Calculated properties

MgGeFe4O8 (F-43m), neutral Fe vacancy, 28-atom cell by PBEsol → mean outward shift of the defect site's first shell of neighbours 0.194 Å, largest shift of a host atom 0.343 Å
Al2 C4 Ta3 Ti3 (P3m1, #156) by PET-OMAD-S (machine-learned potential) → shear modulus (Hill average) 115.7 GPa, Young's modulus (Hill average) 282.4 GPa, elastic constant C11 320.2 GPa, elastic constant C12 87.14 GPa, elastic constant C13 105.2 GPa, elastic constant C33 280.3 GPa
O2 Si1(110) surface (I-4, #82), 12.5 Å thick film by PBE0@PBE → electron affinity 3.58 eV; vs observed: O2 Si1 (amorphous): electron affinity 0.9 eV (298 K)
γ-CuI(110) surface, 6.3 Å thick film by optB86b-vdW+U (remark: doubtful: it includes the strain energy of another functional's geometry) → surface energy 0.26 J/m2
Mo1 Re1 S4 (Pmmn, #59), freestanding sheet, 2 layers thick by PBE → work function 4.25 eV
ordered Sn0.5Si0.5O2 (Pmmm, #47) by SCAN → computed band gap 2.56 eV
HfTiSe4 (C2/m), sheet, 2 layers by r2SCAN+rVV10 → ionization energy 5.61 eV
ordered Ga0.8Al0.2Sb(100) surface (Imm2, #44), 8.7 Å thick film by PBEsol → electron affinity 4.04 eV
ordered AlP0.2As0.8 (I-4m2, #119), Pb incorporated on the Al sublattice (site 3 of 3), on 1 of 25 sublattice sites by optB88-vdW (remark: doubtful: the moment doesn't fit the electron count, so bands are partly filled on this k-mesh) → net spin moment of the cell 0.758 μB, largest spin moment on one atom 0.097 μB
ordered GaP0.25As0.75 (Pmm2, #25), neutral As vacancy (site 2 of 2), 32-site supercell by r²SCAN (remark: doubtful: the moment doesn't fit the electron count, so bands are partly filled on this k-mesh) → net spin moment of the cell 0.549 μB, largest spin moment on one atom 0.057 μB
S2 Se2 Sn1 Ti1 (Pm, #6) by PBE+D3(BJ) → bulk modulus 33 GPa
Ge2 Ni1 Zr1(100) surface (Pmn21, #31), 7.8 Å thick film by PBEsol → surface energy 1.42 J/m2
Nb3Au2 (I4/mmm), (001) surface, 7.6 Å film by PBEsol → mean distance to the nearest neighbour 2.816 Å, distance between the film's outermost nuclei 6.010 Å, shortest distance between two atoms 2.811 Å
C3 Ge5(010) surface (Cm, #8), 6.7 Å thick film by PBEsol → surface energy 0.44 J/m2
In1 Sb1, As incorporated on the Sb sublattice, on 1 of 16 sublattice sites by PBE (remark: doubtful) → substitution energy -0.14 eV
Ge1 Hf1 O4 (C2/c, #15) by HSE06@PBE → computed widest gap near the Fermi level 6.257 eV, computed gap between filled and empty levels 6.257 eV
chalcopyrite AgInSe2 (I-42d) by PBE+D3(BJ) → computed gap between filled and empty levels 0.026 eV
N3 Ta2 V1 (P-6, #174), Hf incorporated on the Ta sublattice (6-fold site), 25% Hf-doped by AM05 → density of states within about 0.4 eV of the Fermi level 0.192 states/eV per atom
Co1 Ir1 Ni1 Si6(100) surface (I4mm, #107), 3.8 Å thick film by SevenNet-l3i5 (machine-learned potential) → surface energy 1.37 J/m2
SiGe2C5 (I-42m) by PBEsol → shear modulus (Hill average) 195.7 GPa, Young's modulus (Hill average) 459.7 GPa, energy of mixing from Si3Ge and GeC3 in the P-4m2 structure -250.3 meV/atom
Fe3Co2 (R-3m), (0001) surface, 8.2 Å film by PBE → density of states within about 0.2 eV of the Fermi level 0.850 states/eV per atom, spin polarisation near the Fermi level -68.10 %, largest spin moment on one atom 2.626 μB
Be4TiV (F-43m), neutral Ti vacancy, 24-atom cell, from the pure elements by PBEsol → formation energy 3.44 eV
ordered Sn0.5Ge0.25Si0.25(11-20) surface (R3m, #160), 8.6-Å-thick slab passivated with hydrogen by PET-OMat-S (machine-learned potential) → surface energy relative to the bulk and H2 molecules 0.278 J/m²
thortveitite-type Cd2As2O7(110) surface (C2/m, #12), 16.4 Å thick film by PBEsol → surface energy 0.46 J/m2